Simulation summary

| Formula | System | Functional | Lowest Wiberg bond order from Hf to the ligand's carboxyl O | Highest Wiberg bond order from Hf to the ligand's carboxyl O | Wiberg bond order from Hf to the ligand's amine N | Lowest Wiberg bond order from Hf to hydroxide | Highest Wiberg bond order from Hf to hydroxide | Wiberg bond order from Hf to water |
|---|---|---|---|---|---|---|---|---|
| aqueous [Hf(C4H5NO4)(OH)2(H2O)3] | dodecahedral, singlet, ligand bound by 1 amine N and 2 carboxyl O; ligand, in any protonation state: iminodiacetate | ωB97M-V/SMD//B3LYP-D4 with no outer waters | 0.45 | 0.47 | 0.30 | 0.75 | 0.78 | 0.29 |